Simulation summary

1. wurtzite AlN (P6<sub>3</sub>mc), titanium-oxygen pair (Ti<sub>Al</sub>–O<sub>N</sub>), charge -1, spin 3/2, about C1 symmetry, nucleus: Al with 4 N at 1.81 to 1.90 Å, 3.2 Å from the atom with the most spin: DD-PBE0 on HSE06 geometries e²qQ/h of ²⁷Al -5.18 MHz, ∫(ρ↑ − ρ↓) dV over the atom's Voronoi cell 0.014 electrons
2. α-Al<sub>2</sub>O<sub>3</sub> (R-3c), fluorine-chlorine pair (F<sub>O</sub>–Cl<sub>O</sub>), charge -1, spin 1/2, about C1 symmetry, nucleus: Al with 1 F at 1.80 Å, 2 O at 1.87 to 1.94 Å and 1 Cl at 2.43 Å, part of the defect and with the most spin: r2SCAN on HSE06 geometries (remark: this charge is never the stable one) e²qQ/h of ²⁷Al -7.93 MHz, ∫(ρ↑ − ρ↓) dV over the atom's Voronoi cell 0.260 electrons